DFT results

At the DD-r²SCAN level, F on C's site in 3C-SiC [F-43m] (in its lowest form at each charge) (remark: not checked against measurements) shows a trace of the relaxation volume tensor for q = +2, E_F at the VBM of 5.1 Å3, a relaxation volume in charge state +2 with the Fermi level at the conduction band minimum of 4.5 Å3, a sensitivity of the defect formation energy to biaxial tensile strain in the (001) plane, charge state +2, electron chemical potential at the VBM of -100 meV/%, a strain derivative of the defect formation energy for uniaxial stress along [110] (tensile strain positive), charge state +2, E_F at the VBM, minimum over defect orientations of -54 meV/% and a max ∂E_form/∂ε for [110] uniaxial stress, tension positive, maximum taken over orientations, charge state q = +2, ε_F = VBM of -52 meV/%.

At the r²SCAN level, a complex of interstitial hydrogen and interstitial hydrogen in theta-Al2O3 [C2/m] (in its lowest form at each charge) (remark: the pair may not be bound; not checked against measurements) shows a trace of the relaxation volume tensor for q = +2, E_F at the VBM of 5.4 Å3, a relaxation volume in charge state +2 with the Fermi level at the conduction band minimum of 19.8 Å3, a sensitivity of the defect formation energy to biaxial tensile strain in the (001) plane, charge state +2, electron chemical potential at the VBM of -139 meV/% and a first derivative of the defect formation energy with respect to tensile strain, [100] uniaxial stress, q = +2, Fermi level pinned at the top of the valence band of -60 meV/%.

According to r²SCAN, chromium on the cobalt site in cubic CoSi2 [Fm-3m] (remark: it's magnetic in only some functionals) has a ΔV_rel, 192-site supercell of 7.5 Å3, a distance from the point-defect atom to the closest silicon atom of 2.40 Å, a Bader net charge of the chromium atom forming the defect of 0.18 e and a μ_Cr of the defect atom (local, > 0 if aligned with the cell moment) of 1.89 μ_B.

At the DD-r²SCAN level, carbon on the oxygen site in rutile O2Sn (in its lowest form at each charge) (remark: not checked against measurements) shows a trace of the relaxation volume tensor for q = -1, E_F at the VBM of 7.9 Å3 and a relaxation volume in charge state -1 with the Fermi level at the conduction band minimum of -0.7 Å3.